Computed values

## CdZn2Te3 (C2221), Ga substituting for Zn (site 2 of 2), 1 in 8
LDA results
substitution energy: 0.95 eV

## Ge<sub>3</sub>Sr (No. 139), Ga atom occupying a Ge lattice site (site 2 of 2), 1 out of 24
GGA-PBEsol results
substitution energy: -0.04 eV

## Fe<sub>3</sub>Ga<sub>2</sub> (No. 166), Ge atom occupying a Ga lattice site, 1 out of 14
SevenNet-0 (machine-learned potential) results
substitution energy: 0.00 eV

## moncheite (PtTe<sub>2</sub>), Bi atom occupying a Pt lattice site, 1 out of 9
GGA-PBEsol results
remark: doubtful: it relaxed to a cell whose proportions differ from the given one's by over 8%
substitution energy: 1.76 eV